DFT results

We ran r2SCAN meta-GGA on Hf₂Si in No. 140 (calculated at 300 K) (remark: metallic, and in good metals electrons carry most of the heat; the lattice part leaves out scattering by electrons, so may be too high) and found that its electronic thermal conductivity from the Wiedemann–Franz law at room temperature is 32 W m-1 K-1, its phonon thermal conductivity (κ_ph) is 48 W m-1 K-1, its lattice thermal conductivity κ_pure of isotopically pure material is 57 W m-1 K-1, its κ_L at 100 nm grain size is 17 W m-1 K-1, its phonon thermal diffusivity is 23 mm²/s, its C_V per unit volume is 2.06 MJ/(m³ K) and its specific-heat-weighted anharmonic phonon linewidth in percent of frequency is 0.15.
When B2 RuSi (calculated at 300 K) is calculated with r2SCAN meta-GGA (remark: metallic, and in good metals electrons carry most of the heat; the lattice part leaves out scattering by electrons, so may be too high), the electronic thermal conductivity from the Wiedemann–Franz law at room temperature is 160 W m-1 K-1, the phonon thermal conductivity (κ_ph) is 20 W m-1 K-1, the lattice thermal conductivity κ_pure of isotopically pure material is 21 W m-1 K-1, the κ_L at 100 nm grain size is 15 W m-1 K-1, the phonon thermal diffusivity is 6.6 mm²/s, the C_V per unit volume is 2.95 MJ/(m³ K) and the specific-heat-weighted anharmonic phonon linewidth in percent of frequency is 1.3.